DFT results

optB88-vdW//r2SCAN+rVV10 gives the reaction [C4H9S]* + HfCl4 → Cl* + [C4H9S]HfCl3* at a full inhibitor layer of butanethiol (bound by BuSH → C4H9S* + ½ H2; 6.1 per nm²), less one molecule per cell, on bare W(110) (1.48 nm² cell) (remark: not checked against measurements; the reference layer relaxed to a lower form) an energy of the adsorbed products relative to the separated reactants of -0.96 eV and a ΔE_rxn (separated reactants → separated products) of 1.65 eV.